Calculated properties

ordered Sr₀.₂₅Ca₀.₇₅Ge in Cm, uniaxial strain ε = -1% along [100] / HSE06 / calculated energy band gap 0.00 eV